DFT results

## Ba1 F2 O5 Te1 W1 [P21/c, No. 14], lanthanum dopant on a barium site (LaBa), in the growth that favours it most
r²SCAN with HSE06 band edges results
remark: further charges may be stable
formation energy with the Fermi level at midgap: 0.71 eV

## AgVO3·H2O [Pnma, No. 62], silicon dopant on a vanadium site (Si_V), in the growth that favours it most
r²SCAN+rVV10 with HSE06 band edges results
remark: further charges may be stable
formation energy with the Fermi level at midgap: 1.67 eV

## F1 Mg2 N1 [I41/amd, No. 141], fluorine-site vacancy (VF), in the growth that favours it most
r²SCAN with HSE06 band edges results
formation energy with the Fermi level at midgap: 0.16 eV

## CaSc2TiO6 [R3], Al on Ti's site, in the growth that favours it most
r²SCAN with HSE06 band edges results
formation energy with the Fermi level at midgap: 0.27 eV

## Mg2 N3 Ta1 [C2/m, No. 12], tungsten dopant on a tantalum site (WTa), in the growth that favours it most
r²SCAN with HSE06 band edges results
remark: further charges may be stable
formation energy with the Fermi level at midgap: 0.32 eV

## Ge1 O4 Ti1 [P21/c, No. 14], niobium dopant on a titanium site (NbTi), in the growth that favours it most
r²SCAN with HSE06 band edges results
remark: further charges may be stable
formation energy with the Fermi level at midgap: -0.74 eV

## Ca3 Ga2 N4 [C2/c, No. 15], magnesium dopant on a gallium site (MgGa), in the growth that favours it most
r²SCAN with HSE06 band edges results
formation energy with the Fermi level at midgap: 0.25 eV

## α-PbO2-type SnO2 [Pbcn], Hf on Sn's site, in the growth that favours it most
r²SCAN with HSE06 band edges results
formation energy with the Fermi level at midgap: 0.23 eV

## Al4 Ba1 O7 [Pnma, No. 62], native aluminum interstitial (Al_i), in the growth that favours it most
r²SCAN with HSE06 band edges results
remark: further charges may be stable
formation energy with the Fermi level at midgap: -0.97 eV

## La4 N2 Se3 [C2/c, No. 15], bromine dopant on a selenium site (BrSe), site 8f at 0.12 0.13 0.54, in the growth that favours it most
r²SCAN+rVV10 with HSE06 band edges results
remark: further charges may be stable
formation energy with the Fermi level at midgap: -0.93 eV

## Ba1 F1 S1 [C2/m, No. 12], oxygen dopant on a fluorine site (OF), in the growth that favours it most
r²SCAN with HSE06 band edges results
remark: further charges may be stable
formation energy with the Fermi level at midgap: 0.90 eV

## Sr5Ga6O14 [P21/c], Mg on Ga's site, site 4e at 0.27 0.09 0.75, in the growth that favours it most
r²SCAN with HSE06 band edges results
formation energy with the Fermi level at midgap: 0.61 eV

## Lu2 O6 W1 [P2/c, No. 13], tungsten on the lutetium site (WLu), site 4g at 0.3 0.32 0.92, in the growth that favours it most
r²SCAN with HSE06 band edges results
remark: further charges may be stable
formation energy with the Fermi level at midgap: -2.11 eV

## LiNbO3-type ZnSnO3 [R3c, No. 161], antimony dopant on a tin site (SbSn), in the growth that favours it most
r²SCAN with HSE06 band edges results
formation energy with the Fermi level at midgap: -1.29 eV

## O6 Sc1 Y3 [Ia-3, No. 206], scandium on the yttrium site (ScY), in the growth that favours it most
r²SCAN with HSE06 band edges results
formation energy with the Fermi level at midgap: 0.17 eV

## BiTa7O19 [P-6c2], Sn on Bi's site, in the growth that favours it most
r²SCAN with HSE06 band edges results
formation energy with the Fermi level at midgap: 0.60 eV